Simulation summary

- Zr$_5$Mn$_4$Fe (space group P4/mmm, No. 123): r2SCAN meta-GGA wavelength (dip in reflectance) 490 nm, reflectance (dip in reflectance) 43 %
- Ag9In2Sn (space group P4/mmm): r2SCAN meta-GGA wavelength (dip in reflectance) 450 nm, reflectance (dip in reflectance) 62 %
- CoNiSi$_4$ (space group R-3m, No. 166): r2SCAN meta-GGA wavelength (dip in reflectance) 700 nm, reflectance (dip in reflectance) 28 %
- Sr$_2$NiAgAs$_2$ (space group P-6m2, No. 187): r2SCAN meta-GGA wavelength (dip in reflectance) 730 nm, reflectance (dip in reflectance) 25 %
- LiY$_3$S$_4$ (space group Pm-3m, No. 221): r2SCAN meta-GGA wavelength (dip in reflectance) 470 nm, reflectance (dip in reflectance) 4 %
- Y2NiSn6 (space group Cmmm): r2SCAN meta-GGA wavelength (dip in reflectance) 480 nm, reflectance (dip in reflectance) 53 %
- Y$_2$Pt$_4$GeSi$_3$ (space group P-4m2, No. 115): r2SCAN meta-GGA wavelength (dip in reflectance) 480 nm, reflectance (dip in reflectance) 35 %
- V$_5$Pt (space group C2/m, No. 12): r2SCAN meta-GGA wavelength (dip in reflectance) 480 nm, reflectance (dip in reflectance) 55 %
- ScRhCuAl (space group F-43m, No. 216): r2SCAN meta-GGA wavelength (dip in reflectance) 530 nm, reflectance (dip in reflectance) 30 %
- LiRh$_2$Ga (space group Fm-3m, No. 225): r2SCAN meta-GGA wavelength (dip in reflectance) 560 nm, reflectance (dip in reflectance) 42 %
- LaAg2In2 (space group I4/mmm): r2SCAN meta-GGA wavelength (dip in reflectance) 540 nm, reflectance (dip in reflectance) 46 %
- Mg$_3$Ag$_4$Al (space group I4/mmm, No. 139): r2SCAN meta-GGA wavelength (dip in reflectance) 700 nm, reflectance (dip in reflectance) 54 %
- YGa$_2$ (space group P6/mmm, No. 191): r2SCAN meta-GGA wavelength (dip in reflectance) 430 nm, reflectance (dip in reflectance) 42 %
- Y$_4$RuRh (space group C2/c, No. 15): r2SCAN meta-GGA wavelength (dip in reflectance) 650 nm, reflectance (dip in reflectance) 47 %
- ScMg$_4$Ga$_5$ (space group P4/mmm, No. 123): r2SCAN meta-GGA wavelength (dip in reflectance) 460 nm, reflectance (dip in reflectance) 64 %
- La2MgCSb (space group P4/mmm): r2SCAN meta-GGA wavelength (dip in reflectance) 690 nm, reflectance (dip in reflectance) 30 %
- Ba$_2$CuP$_2$ (space group C2/m, No. 12): r2SCAN+rVV10 wavelength (dip in reflectance) 530 nm, reflectance (dip in reflectance) 35 %
- BaRhGe3 (space group I4mm): r2SCAN meta-GGA wavelength (dip in reflectance) 520 nm, reflectance (dip in reflectance) 40 %
- La$_3$Mg$_2$Pd$_3$ (space group P6$_3$/mcm, No. 193): r2SCAN meta-GGA wavelength (dip in reflectance) 430 nm, reflectance (dip in reflectance) 39 %
- Y3Mg3CuGa2 (space group P-62m): r2SCAN meta-GGA wavelength (dip in reflectance) 610 nm, reflectance (dip in reflectance) 57 %
- lacunar spinel GaV$_4$Se$_8$ (space group F-43m, No. 216): r2SCAN meta-GGA wavelength (dip in reflectance) 400 nm, reflectance (dip in reflectance) 34 %
- CaLaPd$_5$Si$_2$ (space group P4/mmm, No. 123): r2SCAN meta-GGA wavelength (dip in reflectance) 560 nm, reflectance (dip in reflectance) 52 %
- Y$_3$BiS$_2$ (space group P-3m1, No. 164): r2SCAN meta-GGA wavelength (dip in reflectance) 460 nm, reflectance (dip in reflectance) 22 %
- NbVMn$_2$ (space group Pmma, No. 51): r2SCAN meta-GGA wavelength (dip in reflectance) 500 nm, reflectance (dip in reflectance) 49 %